Q: What does r2SCAN+rVV10 give for monoclinic At2Br3Fr6 (C2/m, No. 12)?
A: The mean Bader basin volume (Fr) is 53.9 Å³, the mean Bader basin volume (At) is 70.8 Å³ and the mean Bader basin volume (Br) is 50.3 Å³.